## AlTiGeN (P-6m2), -3% biaxial strain in the (0001) plane
rev-vdW-DF2 results
energy relative to the unstrained cell: 20.46 meV/atom
mean in-plane stress, positive in tension: -6.870 GPa

## antifluorite Na2Se (Fm-3m), ε_[001] = -1%, uniaxial
DFT (LDA) results
energy relative to the unstrained cell: 0.319 meV/atom
uniaxial stress, positive in tension: -0.413 GPa

## ordered In0.6Al0.4As (R3m), +1% biaxial strain parallel to (0001)
GFN1-xTB (tight binding) results
energy relative to the unstrained cell: 1.324 meV/atom
mean in-plane stress, positive in tension: 0.836 GPa

## Na6S5O (P31m), -0.5% biaxial strain in the (0001) plane
DFT-PBEsol results
energy relative to the unstrained cell: 0.271 meV/atom
mean in-plane stress, positive in tension: -0.338 GPa

## ZrPtS4, sheet, in-plane uniaxial ε = -1%, ⊥ shortest lattice translation
DFT-PBE results
energy relative to the unstrained cell: 0.658 meV/atom
uniaxial stress, positive in tension: -0.495 N/m

## W2C (P-31m), -1.2% biaxial strain parallel to (10-10)
PET-OMat-S (machine-learned potential) results
energy relative to the unstrained cell: 5.991 meV/atom
mean in-plane stress, positive in tension: -6.518 GPa

## ReSTe (F-43m), under +4.5% shear between [001] and [110]
PET-OMat-S+D3(BJ) (machine-learned potential) results
energy relative to the unstrained cell: 8.250 meV/atom
shear stress: 2.784 GPa

## ordered In0.25Al0.75N (Cm), ε = +1% along [001], all other strain components zero
DFT-PBEsol results
energy relative to the unstrained cell: 1.055 meV/atom
uniaxial stress, positive in tension: 3.091 GPa

## LiAgF4 (P21/c), ε_[100] = +4.5%, uniaxial
DFT-r2SCAN results
energy relative to the unstrained cell: 4.601 meV/atom
uniaxial stress, positive in tension: 2.575 GPa

## ordered Cd0.25Mg0.5Zn0.25Te (P-42m), ε = +2% along [100], all other strain components zero
DFT-PBEsol results
energy relative to the unstrained cell: 1.917 meV/atom
uniaxial stress, positive in tension: 1.029 GPa

## Si (C2/m), +3.6% uniaxial strain along [100], other dimensions held
PET-MAD-S 1.6 (machine-learned potential) results
energy relative to the unstrained cell: 11.69 meV/atom
uniaxial stress, positive in tension: 4.810 GPa

## SnGeSi2O8 (Cmm2), +2.4% uniaxial strain along [100]
rigid-ion Morse (force field) results
energy relative to the unstrained cell: 6.085 meV/atom
uniaxial stress, positive in tension: 8.338 GPa

## SrCu2O2 (I41/amd), +1% biaxial strain parallel to (001)
PET-OMat-S (machine-learned potential) results
energy relative to the unstrained cell: 0.792 meV/atom
mean in-plane stress, positive in tension: 0.836 GPa

## WTi2SnS8 (C2/m), ε_[001] = -2%, uniaxial
PET-MAD-S 1.6 (machine-learned potential) results
energy relative to the unstrained cell: 2.060 meV/atom
uniaxial stress, positive in tension: -1.662 GPa

## PbSnGeTe4, sheet, -0.8% in-plane biaxial strain
PET-OMat-S (machine-learned potential) results
energy relative to the unstrained cell: 0.595 meV/atom
mean in-plane stress, positive in tension: -0.542 N/m

## cubic BaTiO3 (Pm-3m), ε_[001] = -1%, uniaxial
MACE-MPA-0 (machine-learned potential) results
energy relative to the unstrained cell: 0.924 meV/atom
uniaxial stress, positive in tension: -2.288 GPa